Compound  Symmetry  Theory  Remark  Result
zinc carbodiimide (ZnCN2)  I-42d, #122  r2SCAN  -  modulus of rigidity (G) 24 GPa; Young's modulus 65 GPa
MoNiP8  P-31c, #163  the RPA on a reaction (on r2SCAN's orbitals, with some energies from r2SCAN)  from its rivals  RPA average voltage vs. Li down to 0.05 V 0.95 V